DFT results

## triclinic C16H20Br6N6O2Re in P-1, #2
r2SCAN+rVV10 results
300 K effective density of valence-band states N_V: 8.4e+20 cm^-3
energy separation to the next valence band of the same spin: 0.00 eV
magnitude of the VBM offset between spin channels: 0.60 eV

## orthorhombic ordered W0.5Mo0.5S2 in Cmm2, #35
r2SCAN+rVV10 results
remark: elastically unstable
stiffness coefficient c44: -7.9 GPa
stiffness coefficient c55: 90.9 GPa
stiffness coefficient c66: 24.5 GPa

## SrAgF6 in R-3m
r²SCAN results
remark: elastically unstable
theoretical density: 4.80 g/cm^3

## Li3In(BO3)2 in P21/c
r²SCAN results
effective mass of electrons: 0.63 m0

## triclinic C14H14F2N2NiO10S2 in P-1, #2
HSE06 results
calculated bandgap energy: 4.3 eV

## triclinic C11H12FIN4O3 in P1, #1
HSE06 results
calculated bandgap energy: 3.9 eV

## tetragonal NbPd2Zn3 in P4/mmm, #123
r²SCAN results
G-modulus: 56.5 GPa
Young's modulus (Y): 152 GPa
ν: 0.34
theoretical density: 9.52 g/cm^3
modulus of hydrostatic compression: 158 GPa
A^U: 2.4

## RbLiCrCl6 in C2
r2SCAN+U+rVV10 results
calculated minimum direct energy gap: 0.14 eV